Calculated properties

the gas-phase dissociative ionization e⁻ + FeCpMe(CO)2 → FeMe(CO)2⁺ + Cp + 2 e⁻
functional: ωB97M-V//ωB97X-D3(BJ)
remark: not checked against measurements; a ground state's spin is unsure
thermochemical reaction threshold ΔE(0 K): 10.43 eV

a Ga vacancy near the interface of pseudomorphic Al0.25Ga0.75N on GaN(0001), 4.2 Å into the Al0.25Ga0.75N from interface 1, the Ga face, (0001), of GaN against Al0.25Ga0.75N, at a site bonded to 4 N
functional: HISS
remark: one site in one model; shallow levels aren't counted; the defect moves or rebonds away from this site; a broken-symmetry spin state
equilibrium trap charge state with the Fermi level at Ev of GaN: 4 e
thermodynamically stable charge state at EF = E_CBM in GaN: -3 e